Computed values

In experiments on CsBr (Pm-3m), the electronic permittivity is 2.78 (square of refractive index). In experiments on CsBr (cubic, Pm-3m), the refractive index is 1.6974 (single crystal, at 589 nm, 298 K). At the DFT (PBE) level, rock-salt CsBr (Fm-3m) shows a relative permittivity ε$_{r}$ (electronic contribution, averaged over directions) of 2.501, an isotropically averaged refractive index n(λ → ∞) of 1.581 and a double refraction (n$_{e}$ − n$_{o}$) of 0.000. When unstrained AlN (P63mc) is measured, the electronic permittivity is 4.6 and the refractive index is 2.19 (at 589 nm). According to DFT (PBEsol), layered hexagonal AlN (P6$_{3}$/mmc, #194) (+1.2% [0001] uniaxial strain) has a relative permittivity ε$_{r}$ (electronic contribution, averaged over directions) of 4.690, an isotropically averaged refractive index n(λ → ∞) of 2.166 and a double refraction (n$_{e}$ − n$_{o}$) of 0.128.